rhombohedral MnFe₃Si₄ (No. 146) by vdW-DF-cx -> density of states N(E) averaged over approximately E_F ± 0.4 eV 0.860 states/eV per atom, spin polarization around the Fermi energy -7.02 %, maximum local spin moment 0.427 μ_B
WTe₂, Se_Te defect in a sheet, doped with 12.5% selenium by HISS+SOC (remark: doubtful) -> ionization potential (IP) 4.77 eV
orthorhombic B₅P₂As₂Sb (No. 44), Ga_B defect (next to 2 As and 2 Sb), 1 of 25 replaced by r²SCAN+D3(BJ) -> energy of substitution 1.31 eV
Sn2SSe3 (R-3m), sheet, 2 layers by HSEsol -> theoretical minimum direct energy gap 1.362 eV
tetragonal Au₂AgZn (No. 123) by PET-MAD-S 1.6 (machine-learned potential) -> volume per atom 16.7 Å3/atom
β-Li₃TaO₄, Ni_Li defect (site 1 of 3), 1 of 12 replaced by r2SCAN meta-GGA -> total spin moment per cell 1 μ_B, maximum local spin moment 1.005 μ_B
trigonal AuCu₃Sn₂Bi₂(112̄0) surface (No. 156), 4.3-Å-thick slab by DFT (PBEsol) -> work function 4.28 eV
monoclinic Ga₂Al₃O₈ (No. 12) by DFT (PBEsol) -> lowest zone-center optical phonon frequency (negative if imaginary) 155.3 cm-1
Hg2ZnS3 (C2), Cd substituting for Hg, 1 in 8 by r2SCAN meta-GGA -> a-axis length 6.476 Å, lattice constant b 4.414 Å, c lattice constant 9.449 Å, average of the 2 shortest interatomic distances from the doping site 2.439 Å, ΔV/V (per-atom volumes) -1.882 %
Ti2Pt2GeSi (R3m), neutral Ge vacancy (site 2 of 2), 48-atom cell by vdW-DF-cx (remark: doubtful) -> total spin moment per cell 0.204 μ_B, maximum local spin moment 0.042 μ_B
triclinic ordered Ta₀.₅Nb₀.₅C (No. 2), neutral Hᵢ defect, 32-atom host supercell by DFT (PBEsol) -> density of states N(E) averaged over approximately E_F ± 0.4 eV 0.315 states/eV per atom
tetragonal V₄CrCo (No. 123), neutral Oᵢ defect, 24 atoms per supercell, pure elements as reference by DFT (PBEsol) -> energy of formation -2.42 eV